DFT results

WC run on MnVO4(100) in Pmn2_1, orthorhombic, 5.7 Å film (remark: doubtful: it includes the strain energy of another functional's geometry) finished: surface formation energy = 0.92 J/m^2
RPBE run on Pb6S5Se(100) in C2/m, monoclinic, 19.2 Å film (remark: doubtful: it includes the strain energy of another functional's geometry) finished: surface formation energy = 0.24 J/m^2